Calculated properties

ordered CdSn0.5Ge0.5P1.5As0.5 in P1 by DFT (PBEsol) -> longitudinal speed of sound in a polycrystal 4.641 km/s, transverse speed of sound in a polycrystal 2.502 km/s, elastic Debye temperature 287.2 K
IrSF in R3m, I substituting for S (I_S), 1 in 16 by DD-r2SCANH -> calculated widest gap near the Fermi level 1.387 eV, calculated gap between filled and empty levels 0.000 eV, net spin moment of the cell 1 μB, largest spin moment on one atom 0.180 μB
RuNi2Al3 in P4/mmm by PET-OMat-S (machine-learned potential) (remark: without LO-TO splitting) -> top optical phonon 369 cm⁻¹
ordered YAs0.75Sb0.25 in Cmmm, neutral vacancy on the Y sublattice (V_Y) (next to 4 As and 2 Sb), 32-atom cell, from the pure elements by DFT (PBEsol) -> defect formation energy 5.59 eV
BaCaCdAsBi in Cmc21, (110) surface, 8.9 Å film by DFT-LDA -> electron affinity 2.87 eV
ruthenium dioxide (RuO2) in Pa-3 by AM05 -> density of states within about 0.4 eV of the Fermi level 0.566 states/eV per atom
In2Bi2Te5 in P-3m1, Zn substituting for In, 1 in 8 by HSE06+D3(BJ) (remark: doubtful: it includes the strain energy of another functional's geometry) -> substitution energy 0.10 eV
(110) Nb2MoNi surface in P4/mmm, 9.1 Å film by DFT-LDA (remark: doubtful) -> density of states within about 0.2 eV of the Fermi level 0.922 states/eV per atom